Computed values

Mo3ScLiO8 [P63mc, #186], (10-10) slab; r2SCAN+U; ionization potential (IP): 4.9 eV
Mg2AlSbN4 [Pmn21], (010) surface; r²SCAN; ionization potential (IP): 4.9 eV
CuSbS2 [C2/c, #15], (102) slab; r2SCAN+rVV10; ionization potential (IP): 5.3 eV [lab value: CuSbS2 (phase not stated): ionisation energy 4.98 eV (surface cleaned in vacuo, thermally treated, XPS)]
CaSiN2 [Pna21, #33], (100) slab; r²SCAN; ionization potential (IP): 3.5 eV
ZrGeO4 [I41/amd], (100) surface; r²SCAN; ionization potential (IP): 7.6 eV
alpha-PbO2-type GeO2, (021) slab; GGA-PBEsol; ionization potential (IP): 8.1 eV
Ag3CuMg4Sb4 [I-4c2, #120], (001) slab; r2SCAN+rVV10; ionization potential (IP): 4.3 eV
wurtzite AlN [P63mc, #186], (10-10) slab; r2SCAN+rVV10; ionization potential (IP): 5.8 eV [lab value: AlN (P63mc): ionisation energy 9.5 eV (air-exposed epitaxial film, unchanged after sputter and anneal, synchrotron ARUPS)]